Simulation summary

Compound, System, Functional, Remark, Activation barrier from the separately adsorbed reactants [eV]
reaction Mo(CH2CHCH2)Cp(CO)2* + O* → Mo(CH2CHCH2)Cp(CO)* + CO2* on Mo(321) precovered with 10.8 O per nm², periodic surface cell of 1.67 square nanometres, r2SCAN+rVV10//rev-vdW-DF2, "the same calculation in rev-vdW-DF2 missed its lab check on clean surfaces' barriers; an adsorbed state may be short-lived; it may split as it lands; the barrier may be far too high, as the path may not begin at the reactant's lowest pose; the layer rearranges into a higher form than its reference, and a lower one may exist; only an estimate, as no saddle converged", 2.50
reaction Ir(C2H4)2(acac)* + O* → Ir(C2H4)2* + CH3C(O)2CHC(CH3)O* on Ir(211) precovered with 7.7 O per nm², "1.82 nm² cell, acac: acetylacetonate", optB88-vdW//rev-vdW-DF2, "the same calculation in rev-vdW-DF2 missed its lab check on clean surfaces' barriers; the barrier may be too high, as the path starts above the reactants' lowest state; the path may rise further; only an estimate, as no saddle converged", 2.77
step from cyclo[C(CHCH2)CH(O)CHCHCH]* and O* (initial state) to cyclo[C(CHCH)CH(O)CHCHCH]* and OH* (final state) on the Rh(100) facet, -, optB88-vdW//rev-vdW-DF2, the same calculation in rev-vdW-DF2 missed its lab check, 1.46